First-principles data

## KRbU2O6 (Fm-3m, cubic)
sX-LDA results
remark: doubtful: the result may have an error that comes from the set-up or the analysis
median energy of the optical transitions: 10.55 eV

## alpha-CO, -3.6% [001] uniaxial strain
rev-vdW-DF2 results
median energy of the optical transitions: 10.06 eV
energy relative to the unstrained cell: 0.301 meV/atom
uniaxial stress, positive in tension: -0.096 GPa

## Ca3MgS4 (Cmmm)
G0W0+BSE results
median energy of the optical transitions: 7.300 eV

## InGaAl4Bi4P2 (Cm)
mTASK results
median energy of the optical transitions: 4.415 eV

## HgInAsSe (R3m, rhombohedral), +3.38% [1-100]/[11-20] shear strain
HLE16 results
remark: doubtful: so small a gap may close between the k-points
median energy of the optical transitions: 2.843 eV

## SnGeO2 (Pc, monoclinic), -0.5% isotropic strain within the (010) plane
r2SCAN+rVV10 results
median energy of the optical transitions: 5.004 eV
energy relative to the unstrained cell: 0.374 meV/atom
mean in-plane stress, positive in tension: -0.353 GPa

## CsLiO8BrCl (R3m)
r²SCAN results
median energy of the optical transitions: 11.51 eV

## SrAg2GeO4 (I222, orthorhombic)
mBEEF results
median energy of the optical transitions: 7.249 eV